Computed values

| formula | space group | theory | result |
|---|---|---|---|
| Ce3Rh2Si2 | Pbcm, #57 | r2SCAN | N_5d(EF) of Ce in states/(eV·Ce atom) 0.46; N_4f(EF) of Ce in states/(eV·Ce atom) 1.51; N_4d(EF) of Rh in states/(eV·Rh atom) 0.25; N_3p(EF) of Si in states/(eV·Si atom) 0.22 |
| Sc3Ru2Ir | P-3m1, #164 | r2SCAN | N_3d(EF) of Sc in states/(eV·Sc atom) 0.40; N_4d(EF) of Ru in states/(eV·Ru atom) 0.36; N_5d(EF) of Ir in states/(eV·Ir atom) 0.19 |
| Ba4Cu2Si21 | Ama2 | r2SCAN | N_5d(EF) of Ba in states/(eV·Ba atom) 0.26; N_3d(EF) of Cu in states/(eV·Cu atom) 0.027; N_3p(EF) of Si in states/(eV·Si atom) 0.12 |
| CoGa2 | I4/mmm, #139 | r2SCAN | N_3d(EF) of Co in states/(eV·Co atom) 0.69; N_4s(EF) of Ga in states/(eV·Ga atom) 0.023; N_4p(EF) of Ga in states/(eV·Ga atom) 0.18 |
| Ta3V2W | Cmmm, #65 | r2SCAN | N_5d(EF) of Ta in states/(eV·Ta atom) 0.62; N_3d(EF) of V in states/(eV·V atom) 0.98; N_5d(EF) of W in states/(eV·W atom) 0.55 |
| SrPdZn3 | Cmcm, #63 | r2SCAN | N_4d(EF) of Sr in states/(eV·Sr atom) 0.57; N_4d(EF) of Pd in states/(eV·Pd atom) 0.14; N_3d(EF) of Zn in states/(eV·Zn atom) 0.007 |
| Y3Ni7Al2 | R-3m, #166 | r2SCAN | N_4d(EF) of Y in states/(eV·Y atom) 0.60; N_3d(EF) of Ni in states/(eV·Ni atom) 0.58; N_3p(EF) of Al in states/(eV·Al atom) 0.40 |
| SrPt3In3 | Pmmn | r2SCAN | N_4d(EF) of Sr in states/(eV·Sr atom) 0.32; N_5d(EF) of Pt in states/(eV·Pt atom) 0.30; N_5s(EF) of In in states/(eV·In atom) 0.092; N_5p(EF) of In in states/(eV·In atom) 0.45 |